Simulation summary

crystal & case & functional & remark & Sm incorporation energy from bixbyite Sm$_{2}$O$_{3}$ with monoclinic ZrO$_{2}$ formed [eV per Sm] & absolute change on doping in the vacuum-level difference between the two faces [eV] \\
\hline
unsupported (100) nanosheet comprising 6 cationic layers of orthorhombic Pca21-ZrO$_{2}$ & polar axis c, 1×2 cell, bare, doped with 2 Sm for Zr and 1 O vacancy per 51 Å² cell, dopants in the middle layers & r²SCAN on r²SCAN+rVV10 geometries & not checked against measurements; the doped film is only metastable; includes a rearrangement of a face & 0.772 & 0.36 \\